Computed values

Compound  Symmetry  Theory  Result  expt.
tetragonal SnIn₂ZnP₄  P-42m, #111  r²SCAN+rVV10  volumetric mass density 4.67 g/cc; E_compound − E_competing phases 9 meV atom⁻¹; cohesive energy 3.38 eV per atom  -
orthorhombic NiFe₅B₂  Amm2, #38  r2SCAN meta-GGA  volumetric mass density 7.51 g/cc; cohesive energy 5.19 eV per atom; DOS at E_F 0.679 per eV per atom  -
cubic Fe₈CrTa₇Sb₈  F-43m, #216  r2SCAN meta-GGA  volumetric mass density 11.01 g/cc; E_compound − E_competing phases 52 meV atom⁻¹; cohesive energy 5.00 eV per atom; DOS at E_F 0.35 per eV per atom  -
tetragonal LaSb₉As  P4/nmm, #129  GGA-PBEsol  volumetric mass density 7.04 g/cc; E_compound − E_competing phases 45 meV atom⁻¹; DOS at E_F 0.50 per eV per atom  -
trigonal Zr₂MgN₃  P-3m1, #164  r²SCAN+rVV10  volumetric mass density 5.95 g/cc; E_compound − E_competing phases 38 meV atom⁻¹; cohesive energy 6.47 eV per atom; DOS at E_F 0.18 per eV per atom  -
tetragonal SnGa₂MgP₄  I-4, #82  r2SCAN meta-GGA  volumetric mass density 3.75 g/cc; E_compound − E_competing phases 25 meV atom⁻¹; cohesive energy 3.47 eV per atom  -
PdCu6Zn  Fm-3m  r2SCAN meta-GGA  volumetric mass density 9.42 g/cc; E_compound − E_competing phases 70 meV atom⁻¹; cohesive energy 3.70 eV per atom; DOS at E_F 0.28 per eV per atom  -
cubic Cr₃Te₅  Pm-3m, #221  SCAN  volumetric mass density 6.43 g/cc; DOS at E_F 0.45 per eV per atom  -
cubic Au₄NaK  F-43m, #216  BEEF-vdW  volumetric mass density 10.17 g/cc; DOS at E_F 0.29 per eV per atom  -
hexagonal AgBa  P6₃/mmc, #194  r²SCAN+rVV10  volumetric mass density 4.98 g/cc; cohesive energy 2.90 eV per atom  AgBa (FeB type, Pnma): density = 5.68 g/cm³ (X-ray diffraction)
orthorhombic K₂Se₅  Cmcm, #63  r²SCAN+rVV10  volumetric mass density 4.00 g/cc; E_compound − E_competing phases -12 meV atom⁻¹; cohesive energy 2.89 eV per atom  -
hexagonal TiTlS₂  P6₃/mmc, #194  r2SCAN meta-GGA  volumetric mass density 5.77 g/cc; E_compound − E_competing phases 27 meV atom⁻¹; cohesive energy 4.35 eV per atom; DOS at E_F 0.57 per eV per atom  -
hexagonal PtZrGe  P6₃mc, #186  r2SCAN meta-GGA  volumetric mass density 10.48 g/cc; E_compound − E_competing phases 70 meV atom⁻¹; cohesive energy 6.14 eV per atom  -
trigonal Cd₉Ni₂₀  P321, #150  r2SCAN meta-GGA  volumetric mass density 8.94 g/cc; E_compound − E_competing phases 86 meV atom⁻¹; cohesive energy 3.47 eV per atom; DOS at E_F 0.89 per eV per atom  -
hexagonal V₂AgLiTe₃  P6₃mc, #186  r2SCAN meta-GGA  volumetric mass density 6.15 g/cc; E_compound − E_competing phases 66 meV atom⁻¹; cohesive energy 3.52 eV per atom  -
trigonal Y₄BaLi₂Te₆  P3m1, #156  r2SCAN meta-GGA  volumetric mass density 5.46 g/cc; E_compound − E_competing phases 41 meV atom⁻¹; cohesive energy 4.23 eV per atom; DOS at E_F 0.30 per eV per atom  -